Computed values

According to r²SCAN shifted to the HSE06 gap, Cs₂NdHoO₄ [P3̄m1, No. 164] has a refractive index at long wavelengths of 1.93, an electronic permittivity of 3.72, a refractive index at 589 nm of 1.97, a birefringence at long wavelengths of 0.053, a birefringence at 589 nm of 0.053 and a Abbe number of 35. According to r2SCAN meta-GGA, K₂Cd₃F₈ [C2/m, No. 12] has a mean Bader basin volume (K) of 20.2 Å³, a mean Bader basin volume (Cd) of 14.9 Å³ and a mean Bader basin volume (F) of 16.9 Å³. At the r²SCAN+rVV10 level, Al₂SnTe [I4̄2d, No. 122] shows an electrons per atom (filled shells, Al 3p) of 1.9, an electrons per atom (filled shells, Sn 5s) of 1.2, a band centre from the valence band top (filled shells, Sn 5s) of -7.31 eV, an electrons per atom (filled shells, Sn 5p) of 3.0, a band centre from the valence band top (filled shells, Sn 5p) of -1.89 eV and an electrons per atom (filled shells, Te 5s) of 1.6. According to r2SCAN meta-GGA, YGaO3 [P63/mmc] has a gap slope with pressure of 34.5 meV/GPa, a computed gap slope with log volume of -6.19 eV, a computed least direct gap slope with log volume of -6.53 eV and a hydrostatic bulk modulus of 180 GPa. According to r²SCAN+U, Tl₃CdFe₂F₉ [C2, No. 5] has a mean electron mass of 0.54 electron masses. According to HSE06 hybrid DFT, LaAg₂F₁₁ [Ibam, No. 72] has a computed least direct gap of 1.94 eV and a computed band gap with spin-orbit coupling of 1.94 eV. At the r²SCAN+rVV10 level, C₆H₈Cu₂Mo₃N₆O₁₀ [P1̄, No. 2] shows a shear modulus of 11.3 GPa, a Young's modulus of 30.0 GPa, a Poisson ratio of 0.33, a density of 3.17 g/cm³, a hydrostatic bulk modulus of 26.1 GPa and a universal anisotropy index of 3.0. According to r²SCAN+rVV10, C₁₂H₈Cl₂FeO₄S₈ [P1̄, No. 2] has a bulk modulus of 16 GPa. According to HSE06 hybrid DFT, Zr₃PN₆ [Cmc2₁, No. 36] has a computed band gap of 0.00 eV. At the r2SCAN meta-GGA level, Pt₂InBi₂ [P2₁/m, No. 11] shows a states at Fermi level with spin-orbit coupling of 0.38 per eV per atom. At the r²SCAN+U+rVV10 level, CrNpCl₆ [C2/m, No. 12] shows a band centre from the valence band top (filled shells, Cl 3p) of -3.73 eV. At the r2SCAN meta-GGA level, Cu₅AgZn₆ [Cmmm, No. 65] shows an elastic constant (C44) of 83.3 GPa, an elastic constant (C55) of 87.5 GPa and an elastic constant (C66) of 44.3 GPa. According to r²SCAN+rVV10, NaBi [P4/mmm, No. 123] has a states at Fermi level with spin-orbit coupling of 0.29 per eV per atom. According to r²SCAN+U, KMn2O4 [P-1] has an electron density of states mass of 3.7 m_e, an effective density of conduction states at 300 K of 1.8e+20 per cm³, a distance to the next conduction band of its spin of 0.80 eV, a hole mass of 2.5 m_e, a hole density of states mass of 3.9 m_e and an effective density of valence states at 300 K of 2e+20 per cm³. According to r2SCAN meta-GGA, KLiWO₄·H₂O [Pbca, No. 61] has an electrons per atom (filled shells, H 1s) of 0.4 and a band centre from the valence band top (filled shells, H 1s) of -6.10 eV. At the r2SCAN meta-GGA level, Hf₄C₂SbAs [P6̄m2, No. 187] shows an interband ε2 (3 eV) of 11 and an interband ε2 (5 eV) of 11.